Calculations on a neutral nickel-site vacancy (V<sub>Ni</sub>) in Al<sub>5</sub>NiPdCa in Imm2 (relative to the pure elements, supercell of 32 atoms) with DFT (r2SCAN) yield an energy of formation of 2.00 eV.

With WC, we obtain for a neutral tellurium-site vacancy (V<sub>Te</sub>) in Pb<sub>2</sub>SeTe in P4/nmm (simulation box of 32 atoms) a net spin magnetic moment per cell of 0.001 μ_B and a maximum site-projected spin moment of 0.000 μ_B.

Calculations on Al<sub>2</sub>Ag<sub>2</sub>PtPdY<sub>6</sub>Mg<sub>6</sub> in P-6 with DFT (r2SCAN) yield a volume per atom of 22.9 Å³/atom.

Calculations on neutral interstitial tellurium (Te<sub>i</sub>) in Hg<sub>6</sub>MgTe<sub>7</sub> in Cm (relative to the pure elements, supercell of 42 atoms) with DFT (r2SCAN) yield an energy of formation of 1.35 eV.

Calculations on ScYCSe(11-20) surface in P6<sub>3</sub>mc (9.0 Å thick layer) with DFT (r2SCAN) yield a surface energy σ of 1.40 J/m2.

Calculations on Ag<sub>2</sub>BaSiS<sub>2</sub>Te<sub>2</sub>(100) surface in C2 (10.7 Å thick layer) with DFT (r2SCAN) yield an ionization potential of 5.35 eV.

With DFT (PBEsol), we obtain for NiPdPt<sub>2</sub>Fe<sub>2</sub>(010) surface in Cm (3.8 Å thick layer) an E<sub>vac</sub> − E<sub>F</sub> of 5.08 eV.

With HSE12s, we obtain for a two-dimensional (2D) nanosheet of TiS<sub>2</sub>I<sub>2</sub> in C2/m (1L) an ionization potential of 6.43 eV.

Calculations on a two-dimensional (2D) nanosheet of Sb<sub>2</sub>SeTe<sub>2</sub> in P2<sub>1</sub>/m (number of layers: 2) with HSE06+D3 yield a mean NN distance of 2.823 Å, a thickness between the outermost atoms of 17.79 Å and an average layer-to-layer distance of 10.23 Å.

With N12-SX, we obtain for the (110) surface of CdPo (cadmium polonide) in F-43m (11.8 Å thick layer) an electron affinity of 3.85 eV.

Calculations on a neutral magnesium-site vacancy (V<sub>Mg</sub>) (site 3 of 4) in CuMg<sub>7</sub>O<sub>8</sub> in P4/mmm (simulation box of 32 atoms) with LAK (remark: doubtful: a missing or small moment may come from starting with too little spin, or none) yield an electronic density of states near the Fermi level (within about 0.4 eV) of 0.185 states/eV per atom.

Calculations on Ag<sub>3</sub>TeSe<sub>4</sub> in Pmn2<sub>1</sub> with DFT (r2SCAN) yield an electronic density of states near the Fermi level (within about 0.4 eV) of 0.417 states/eV per atom.

With DFT (r2SCAN), we obtain for indium at the niobium position (In<sub>Nb</sub>) in NbSr<sub>2</sub>O<sub>4</sub> in I4/mmm (1/5 substitution) an electronic density of states near the Fermi level (within about 0.4 eV) of 0.266 states/eV per atom.

With DFT (r2SCAN), we obtain for Tl substituting for Al (site 1 of 2) in Rh5InAl4 in P4/mmm (1 in 16) an electronic density of states near the Fermi level (within about 0.4 eV) of 0.260 states/eV per atom.

With DFT (r2SCAN), we obtain for bismuth at the tellurium position (Bi<sub>Te</sub>) (next to 2 Cd and 2 Mg) in CdMg<sub>3</sub>Te<sub>4</sub> in P-4m2 (1/16 substitution) (remark: doubtful) a net spin magnetic moment per cell of 0.333 μ_B and a maximum site-projected spin moment of 0.112 μ_B.

Calculations on a neutral hydrogen interstitial defect (H<sub>i</sub>) in AgBa<sub>3</sub>Sb<sub>2</sub>O<sub>9</sub> in P-3m1 (relative to the pure elements, supercell of 45 atoms) with DFT (r2SCAN) (remark: doubtful: a missing or small moment may come from starting with too little spin, or none) yield an energy of formation of -1.01 eV.

With EAM (force field), we obtain for the (100) surface of W7Ag in Cmmm (6.3 Å film) a surface energy σ of 2.69 J/m2.

With DFT (r2SCAN), we obtain for a neutral La-on-Y antisite (site 1 of 2) in La2Y3ScTe6 in P-1 (36-atom cell, from the pure elements) an energy of formation of -0.62 eV.

Calculations on Cl substituting for S (next to 1 Re and 2 W) in a sheet of TaWReS6 (1 in 30) with DFT (PBEsol) yield a net spin magnetic moment per cell of 1 μ_B and a maximum site-projected spin moment of 0.524 μ_B.

With rev-vdW-DF2, we obtain for PtNbGe(010) surface in Pnma (9.8 Å thick layer) an E<sub>vac</sub> − E<sub>F</sub> of 4.75 eV.

With hybrid DFT (HSE06), we obtain for Pt<sub>4</sub>AlMg<sub>7</sub> in Imma (dopants far apart) an electronic density of states near the Fermi level (within about 0.4 eV) of 0.284 states/eV per atom.

With WC, we obtain for a neutral platinum-site vacancy (V<sub>Pt</sub>) (next to 5 Cu, 1 Ni and 6 Pt) in Cu<sub>4</sub>NiPt<sub>3</sub> in Amm2 (relative to the pure elements, supercell of 32 atoms) (remark: doubtful: it includes the strain energy of another functional's geometry) an energy of formation of 1.73 eV.

Calculations on the (001) surface of VP4 in C2/m (9.8 Å film) with DFT (PBEsol) yield an electronic density of states near the Fermi level (within about 0.2 eV) of 0.440 states/eV per atom.

Calculations on a neutral Li interstitial in RbCl2F in P4/mmm (32-atom cell, from the pure elements) with r2SCAN+rVV10 (remark: doubtful: it includes the strain energy of another functional's geometry) yield an energy of formation of -3.04 eV.